{"compound": "BH3 adsorbed on Rh(100)", "method": "rev-vdW-DF2", "ΔZPE_ads [eV]": -0.07, "sum of net atomic Bader charges over the adsorbate [e]": -0.07, "work function change upon adsorption at one adsorbate per 1.16 nm² [eV]": -0.10, "harmonic ν_max of the adsorbate [cm-1]": 1616}
{"compound": "RuCp2 adsorbed on Al/Ru-terminated RuAl(110)", "method": "rev-vdW-DF2", "ΔZPE_ads [eV]": -0.05, "sum of net atomic Bader charges over the adsorbate [e]": 0.02, "work function change upon adsorption at one adsorbate per 1.77 nm² [eV]": -0.76, "harmonic ν_max of the adsorbate [cm-1]": 3154}
{"compound": "HiPr-amd adsorbed on Ni/Si-terminated NiSi(010) (axes b < a < c)", "system": "HiPr-amd: N,N'-diisopropylacetamidine", "method": "rev-vdW-DF2", "ΔZPE_ads [eV]": 0.03, "sum of net atomic Bader charges over the adsorbate [e]": -1.25, "work function change upon adsorption at one adsorbate per 1.73 nm² [eV]": -0.88, "harmonic ν_max of the adsorbate [cm-1]": 3324}
{"compound": "AlBr3 on the Al-terminated (110) surface of D0₂₃ ZrAl3", "method": "rev-vdW-DF2", "ΔZPE_ads [eV]": 0, "sum of net atomic Bader charges over the adsorbate [e]": -1.28, "work function change upon adsorption at one adsorbate per 1.47 nm² [eV]": 0.31, "harmonic ν_max of the adsorbate [cm-1]": 331}